Relaxed structures from a DFT study of As substituting for Si at the metastable form of the coincidence interface of tetragonal MoSi2(110) with O-terminated α-quartz SiO2(0001)

They can include metastable forms and reference structures, such as a clean host or a free molecule. Learned potentials proposed many of the starting structures, and made any amorphous part.

A slab (AsMo47O84Si128, net moment 3.6 μB), relaxed in r2SCAN with the first 48 atoms held:
260
Lattice="13.5521 0 0 6.7438 11.755 0 0 0 35.91" pbc="T T F"
Si 11.629 4.915 14.984
Si 16.412 6.561 15.229
Si 6.897 3.696 15.343
Si 12.889 10.057 15.307
Si 10.749 0.169 15.443
Si 2.037 1.526 15.464
O 11.441 3.391 15.498
Si 7.869 8.209 15.552
O 16.243 5.187 16.089
O 13.506 8.804 16.125
O 2.252 0.127 16.235
O 16.265 7.817 16.206
O 7.321 2.45 16.288
O 6.627 4.956 16.338
O 11.479 5.898 16.261
O 17.121 10.687 16.451
O 12.354 11.065 16.483
O 11.217 1.247 16.599
O 8.364 7.029 16.608
O 7.086 9.258 16.568
O 1.825 2.641 16.655
Si 11.406 2.902 17.094
Si 16.162 5.183 17.779
Si 13.852 8.949 17.808
Si 11.579 5.293 17.901
Si 15.999 10.393 17.863
Si 7.041 2.45 17.971
Si 7.023 5.032 18.02
Si 9.335 6.453 18.048
Si 6.999 10.368 17.986
Si 11.564 10.442 18.001
Si 2.583 2.683 18.193
Mo 13.804 3.891 18.23
Mo 16.165 7.792 18.203
Mo 9.335 11.605 18.162
Mo 18.325 11.553 18.248
Mo 4.813 3.811 18.348
Mo 9.316 3.824 18.268
Si 13.864 6.447 18.31
Mo 7.016 7.773 18.266
Mo 11.55 7.816 18.341
Mo 13.792 11.643 18.301
Si 9.194 1.23 18.445
Si 4.851 1.255 18.372
Si 4.839 6.353 18.38
Si 9.421 9.106 18.389
Si 18.327 9.046 18.489
Si 13.203 1.589 18.633
O 3.884 2.496 6.498
O 10.236 9.238 6.722
O 4.848 1.261 6.788
O 8.737 5.08 6.782
O 5.328 7.554 6.795
O 12.91 1.066 6.858
O 15.032 11.205 6.994
O 15.057 5.23 7.103
O 7.735 10.996 7.832
Si 4.484 2.3 7.989
O 8.231 6.04 7.979
O 17.543 9.391 7.969
Si 13.52 0.511 8.24
Si 9.96 9.832 8.201
O 15.642 4.262 8.252
Si 9.052 4.679 8.316
Si 5.044 8.122 8.28
O 9.098 11.272 8.27
O 16.186 9.05 8.382
Si 15.354 10.523 8.403
O 5.635 3.255 8.568
Si 14.589 5.442 8.641
O 10.537 4.722 8.89
O 6.377 8.696 8.983
O 9.105 8.715 9.006
O 11.325 10.264 8.961
O 12.277 0.007 9.148
O 14.402 1.548 9.117
O 8.249 3.498 9.056
O 13.101 5.117 9.102
O 3.601 1.773 9.21
O 14.003 10.099 9.203
O 4.312 7.109 9.308
O 16.296 11.525 9.266
O 15.155 6.666 9.515
Si 6.761 3.431 9.706
Si 7.731 8.614 9.849
Si 11.732 4.974 9.938
Si 2.191 1.686 9.991
Si 12.584 10.152 9.962
Si 17.696 11.651 10.051
Si 16.591 6.887 10.26
O 6.505 4.808 10.51
O 7.721 7.204 10.64
O 6.72 2.171 10.707
O 2.066 3.099 10.771
O 11.42 6.328 10.763
O 12.42 8.805 10.84
O 10.794 1.249 10.925
O 11.86 3.713 10.942
O 7.771 9.834 10.923
O 17.89 10.365 11.033
O 12.563 11.432 10.963
O 2.283 0.478 11.074
O 3.319 5.497 11.05
O 16.436 8.123 11.303
Si 7.166 5.937 11.452
Si 6.375 0.979 11.726
Si 11.921 7.546 11.7
Si 11.227 2.506 11.811
Si 2.563 4.262 11.754
Si 8.367 10.994 11.862
Si 17.18 9.345 12.06
O 8.472 5.298 12.173
O 14.733 4.815 12.39
O 7.762 0.605 12.496
O 6.014 6.389 12.493
O 9.907 3.071 12.574
O 13.176 7.022 12.58
O 10.683 8.016 12.655
O 7.104 11.534 12.725
O 5.236 1.49 12.769
O 3.618 3.658 12.813
O 9.529 10.407 12.839
O 12.353 1.99 12.864
O 16.081 10.187 12.913
O 18.323 8.711 13.034
Si 9.235 4.38 13.247
Si 14.056 5.914 13.349
Si 5.429 7.358 13.639
Si 15.216 11.385 13.56
Si 13.136 0.826 13.657
Si 4.445 2.579 13.665
Si 10.252 9.216 13.651
O 10.439 5.234 13.93
O 15.244 6.667 14.124
O 13.087 5.095 14.349
O 8.138 3.957 14.356
O 11.606 9.699 14.395
O 9.471 0.506 14.527
O 4.319 6.571 14.508
O 14.038 10.761 14.459
O 18.806 11.71 14.535
O 14.227 1.551 14.611
O 3.371 1.828 14.618
O 5.53 3.379 14.559
O 6.722 7.722 14.56
O 9.173 8.722 14.78
Mo 1.442 1.856 20.424
Si 8.217 3.176 20.431
Si 10.45 4.474 20.376
Si 14.954 4.502 20.421
Si 14.996 7.119 20.445
Si 12.707 8.432 20.437
Si 8.194 11.011 20.417
Si 12.714 10.995 20.432
Si 17.192 11.008 20.419
Si 3.674 0.537 20.473
Si 8.175 0.525 20.536
Mo 10.477 1.845 20.518
Mo 5.932 1.861 20.544
Si 3.692 3.201 20.492
Si 12.69 3.278 20.451
Si 5.945 4.452 20.457
Mo 3.679 5.805 20.537
Mo 8.197 5.799 20.47
Mo 12.717 5.816 20.489
Si 5.954 7.088 20.501
Si 10.465 7.107 20.464
Si 8.157 8.385 20.46
Si 17.176 8.395 20.545
Mo 5.941 9.704 20.541
Mo 14.97 9.704 20.542
Si 12.712 0.451 20.6
Mo 10.43 9.722 20.552
Si 4.828 1.218 22.722
Si 9.359 1.224 22.715
Si 13.863 1.234 22.743
Si 2.54 2.523 22.72
Mo 9.338 3.823 22.74
Mo 13.845 3.823 22.727
Si 7.079 5.138 22.714
Si 11.586 5.148 22.715
Si 16.1 5.139 22.75
Si 4.792 6.43 22.735
Si 9.305 6.428 22.692
Si 13.822 6.452 22.711
Mo 11.58 7.754 22.739
Si 9.32 9.057 22.725
Si 13.846 9.069 22.729
Si 18.361 9.055 22.743
Si 16.075 10.353 22.749
Si 7.073 2.518 22.752
Si 11.584 2.526 22.768
Mo 4.808 3.825 22.757
Mo 7.056 7.742 22.762
Mo 16.096 7.742 22.774
Si 7.058 10.344 22.764
Si 11.581 10.361 22.762
Mo 9.291 11.684 22.753
Mo 13.827 11.674 22.782
Mo 18.343 11.667 22.776
Si 10.454 7.111 24.924
Si 3.67 0.537 24.974
Si 12.702 0.542 25.03
Si 8.21 0.581 25.04
Mo 1.426 1.876 24.993
Mo 5.935 1.873 25.014
Si 3.688 3.175 25.041
Si 8.224 3.196 24.988
Si 5.915 4.455 24.999
Si 10.457 4.499 25.016
Si 14.963 4.495 25.009
Mo 3.677 5.774 25.003
Mo 8.192 5.787 24.984
Mo 12.706 5.809 24.977
Si 5.941 7.076 25.031
Si 14.98 7.141 24.992
Si 8.181 8.371 25.02
Si 17.235 8.412 25.002
Mo 5.931 9.689 24.994
Mo 10.432 9.704 24.98
Mo 14.96 9.728 25.016
Si 8.174 10.998 25.022
Mo 10.48 1.886 25.058
Si 12.704 3.202 25.071
Si 12.733 8.438 25.052
Si 12.715 11.005 25.067
Si 17.216 11.01 25.052
Si 13.787 1.395 27.147
Si 4.751 1.087 27.206
Si 2.573 2.331 27.232
Si 7.122 2.556 27.189
Mo 9.358 3.874 27.199
Mo 13.882 3.916 27.218
Si 7.008 5.042 27.188
Si 9.428 6.466 27.178
Si 13.898 6.487 27.161
Mo 7.088 7.62 27.235
Mo 11.607 7.767 27.173
Mo 16.102 7.812 27.176
Si 7.04 10.11 27.242
Mo 9.224 11.592 27.2
Mo 18.371 11.667 27.242
Mo 4.794 3.74 27.289
Si 11.652 5.176 27.338
Si 16.144 5.327 27.29
Si 4.765 6.424 27.291
Si 9.364 9.015 27.263
Si 18.386 8.991 27.271
Si 11.497 10.329 27.297
Si 16.048 10.415 27.278
Mo 13.805 11.732 27.258
Si 9.374 1.231 27.433
Mo 11.543 2.569 27.511
Mo 13.841 9.113 27.754
Si 7.099 11.705 28.926
Si 2.47 3.787 28.975
Si 8.152 5.868 29.028
Si 5.89 1.916 29.066
Si 12.738 7.037 29.294
As 14.958 7.883 29.591

A slab (AsMo47O84Si128, net moment 3.6 μB), relaxed in r2SCAN with the first 48 atoms held:
260
Lattice="13.5521 0 0 6.7438 11.755 0 0 0 35.91" pbc="T T F"
Si 11.629 4.915 14.984
Si 16.412 6.561 15.229
Si 6.897 3.696 15.343
Si 12.889 10.057 15.307
Si 10.749 0.169 15.443
Si 2.037 1.526 15.464
O 11.441 3.391 15.498
Si 7.869 8.209 15.552
O 16.243 5.187 16.089
O 13.506 8.804 16.125
O 2.252 0.127 16.235
O 16.265 7.817 16.206
O 7.321 2.45 16.288
O 6.627 4.956 16.338
O 11.479 5.898 16.261
O 17.121 10.687 16.451
O 12.354 11.065 16.483
O 11.217 1.247 16.599
O 8.364 7.029 16.608
O 7.086 9.258 16.568
O 1.825 2.641 16.655
Si 11.406 2.902 17.094
Si 16.162 5.183 17.779
Si 13.852 8.949 17.808
Si 11.579 5.293 17.901
Si 15.999 10.393 17.863
Si 7.041 2.45 17.971
Si 7.023 5.032 18.02
Si 9.335 6.453 18.048
Si 6.999 10.368 17.986
Si 11.564 10.442 18.001
Si 2.583 2.683 18.193
Mo 13.804 3.891 18.23
Mo 16.165 7.792 18.203
Mo 9.335 11.605 18.162
Mo 18.325 11.553 18.248
Mo 4.813 3.811 18.348
Mo 9.316 3.824 18.268
Si 13.864 6.447 18.31
Mo 7.016 7.773 18.266
Mo 11.55 7.816 18.341
Mo 13.792 11.643 18.301
Si 9.194 1.23 18.445
Si 4.851 1.255 18.372
Si 4.839 6.353 18.38
Si 9.421 9.106 18.389
Si 18.327 9.046 18.489
Si 13.203 1.589 18.633
O 3.886 2.493 6.498
O 10.235 9.239 6.721
O 4.849 1.258 6.79
O 8.737 5.081 6.783
O 5.33 7.553 6.795
O 12.908 1.066 6.859
O 15.031 11.205 6.994
O 15.056 5.23 7.103
O 7.735 10.997 7.83
Si 4.485 2.299 7.99
O 8.232 6.04 7.98
O 17.543 9.39 7.968
Si 13.52 0.511 8.24
O 15.643 4.261 8.249
Si 9.96 9.832 8.201
Si 9.053 4.678 8.317
Si 5.044 8.121 8.28
O 9.098 11.272 8.271
O 16.186 9.049 8.382
Si 15.354 10.522 8.403
O 5.635 3.255 8.569
Si 14.59 5.441 8.641
O 10.538 4.721 8.89
O 6.377 8.696 8.983
O 9.105 8.715 9.006
O 11.325 10.263 8.961
O 12.277 0.006 9.148
O 14.402 1.548 9.117
O 8.249 3.498 9.057
O 13.102 5.116 9.103
O 3.601 1.773 9.211
O 14.003 10.098 9.202
O 4.312 7.108 9.308
O 16.296 11.525 9.265
O 15.156 6.665 9.515
Si 6.761 3.431 9.706
Si 7.731 8.614 9.849
Si 11.732 4.973 9.938
Si 2.19 1.687 9.991
Si 12.585 10.152 9.962
Si 17.696 11.65 10.051
Si 16.591 6.887 10.26
O 6.505 4.809 10.509
O 7.721 7.205 10.641
O 6.72 2.172 10.709
O 2.065 3.1 10.77
O 11.42 6.329 10.763
O 12.42 8.806 10.841
O 10.794 1.249 10.924
O 11.86 3.714 10.943
O 7.771 9.835 10.922
O 17.889 10.365 11.033
O 12.563 11.433 10.96
O 2.282 0.479 11.075
O 3.32 5.497 11.051
O 16.436 8.123 11.303
Si 7.167 5.937 11.452
Si 6.375 0.978 11.726
Si 11.922 7.546 11.7
Si 11.227 2.506 11.811
Si 2.563 4.262 11.754
Si 8.367 10.994 11.862
Si 17.18 9.344 12.06
O 8.472 5.297 12.173
O 14.734 4.815 12.392
O 7.763 0.603 12.495
O 6.015 6.388 12.494
O 9.907 3.071 12.575
O 13.176 7.021 12.58
O 10.684 8.015 12.656
O 7.104 11.533 12.726
O 5.237 1.488 12.771
O 3.619 3.656 12.811
O 9.53 10.407 12.838
O 12.353 1.989 12.863
O 16.081 10.186 12.914
O 18.323 8.71 13.033
Si 9.235 4.379 13.247
Si 14.056 5.914 13.349
Si 5.429 7.357 13.639
Si 15.216 11.385 13.56
Si 13.136 0.826 13.657
Si 4.445 2.578 13.665
Si 10.252 9.216 13.651
O 10.439 5.234 13.93
O 15.244 6.667 14.124
O 13.086 5.095 14.349
O 8.138 3.957 14.356
O 11.607 9.699 14.395
O 9.471 0.506 14.526
O 4.319 6.571 14.508
O 14.038 10.762 14.459
O 18.806 11.709 14.536
O 14.227 1.551 14.611
O 3.371 1.828 14.618
O 5.53 3.379 14.559
O 6.722 7.721 14.56
O 9.173 8.722 14.779
Mo 1.441 1.855 20.424
Si 8.218 3.176 20.433
Si 10.449 4.474 20.378
Si 14.953 4.501 20.42
Si 14.996 7.119 20.443
Si 12.706 8.432 20.436
Si 8.194 11.011 20.419
Si 12.712 10.994 20.428
Si 17.192 11.009 20.416
Si 3.674 0.537 20.474
Si 8.175 0.526 20.537
Mo 10.476 1.846 20.523
Mo 5.932 1.86 20.546
Si 3.692 3.2 20.491
Si 12.689 3.277 20.45
Si 5.945 4.451 20.456
Mo 3.679 5.804 20.535
Mo 8.198 5.799 20.472
Mo 12.715 5.815 20.491
Si 5.954 7.088 20.5
Si 10.465 7.106 20.464
Si 8.157 8.385 20.459
Si 17.176 8.395 20.545
Mo 5.941 9.705 20.543
Mo 14.97 9.704 20.539
Si 12.711 0.452 20.599
Mo 10.43 9.722 20.554
Si 4.828 1.217 22.725
Si 9.36 1.226 22.718
Si 13.862 1.234 22.741
Si 2.539 2.522 22.717
Mo 9.338 3.821 22.748
Mo 13.842 3.821 22.726
Si 7.08 5.137 22.713
Si 11.587 5.147 22.726
Si 16.097 5.139 22.743
Si 4.791 6.429 22.728
Si 9.305 6.427 22.693
Si 13.823 6.451 22.711
Mo 11.58 7.755 22.742
Si 9.32 9.058 22.727
Si 13.845 9.066 22.723
Si 18.362 9.055 22.742
Si 16.078 10.352 22.739
Si 7.072 2.519 22.758
Si 11.582 2.526 22.775
Mo 4.809 3.823 22.755
Mo 7.057 7.743 22.762
Mo 16.095 7.742 22.77
Si 7.058 10.345 22.767
Si 11.58 10.361 22.763
Mo 9.291 11.685 22.756
Mo 13.827 11.671 22.783
Mo 18.342 11.67 22.778
Si 10.454 7.115 24.923
Si 3.676 0.541 24.986
Si 12.698 0.541 25.031
Si 8.201 0.577 25.005
Mo 1.423 1.876 24.992
Mo 5.938 1.871 25.02
Si 3.683 3.177 25.029
Si 8.217 3.192 25.009
Si 5.908 4.459 24.991
Si 10.453 4.496 25.026
Si 14.957 4.497 24.995
Mo 3.668 5.778 24.984
Mo 8.191 5.787 24.989
Mo 12.703 5.811 24.982
Si 5.941 7.077 25.019
Si 14.969 7.133 25.012
Si 8.18 8.374 25.021
Si 12.734 8.43 25.048
Si 17.235 8.405 24.988
Mo 5.931 9.689 25.001
Mo 10.43 9.704 24.981
Mo 14.971 9.72 25.004
Si 8.174 11 25.025
Si 17.221 11.009 25.042
Mo 10.471 1.884 25.09
Si 12.694 3.199 25.072
Si 12.715 11.002 25.067
Si 13.797 1.369 27.141
Si 2.587 2.335 27.226
Si 7.039 2.625 27.229
Mo 4.768 3.78 27.248
Mo 9.34 3.898 27.214
Mo 13.873 3.903 27.2
Si 6.99 5.069 27.187
Si 4.771 6.421 27.247
Si 9.407 6.472 27.171
Mo 7.082 7.622 27.227
Mo 11.581 7.784 27.185
Mo 16.127 7.785 27.174
Si 16.091 10.334 27.239
Mo 9.231 11.599 27.201
Mo 13.834 11.709 27.249
Mo 18.371 11.656 27.239
Si 4.761 1.105 27.263
Si 11.633 5.189 27.317
Si 16.142 5.3 27.269
Si 13.897 6.474 27.278
Si 9.355 9.027 27.27
Si 18.395 8.984 27.282
Si 7.044 10.114 27.256
Si 11.492 10.357 27.293
As 9.412 1.262 27.6
Mo 11.606 2.599 27.553
Mo 13.807 9.141 27.621
Si 7.103 11.706 28.941
Si 2.467 3.776 28.974
Si 8.164 5.856 29.035
Si 5.936 1.871 29.12
Si 12.743 7.266 29.321
Si 14.977 7.769 29.395
